Calculated properties

α-cristobalite SiO2(101) surface with 4.9 single silanol groups/nm², reaction O-WF4(OH)* + H2O → O-WF3(OH)2* + HF (co-reactant's ligand exchange; following O-H* + WF6 → O-WF5* + HF and then O-WF5* + H2O → O-WF4(OH)* + HF; the grafted W is bonded to one O of the surface), lateral cell size 1.63 nm² by r2SCAN+rVV10 (remark: this method missed its lab check on barriers) => activation barrier (from the adsorbed state) 1.23 eV, transition-state energy (relative to the separated reactants) 0.37 eV, reverse barrier (from the adsorbed products) 0.65 eV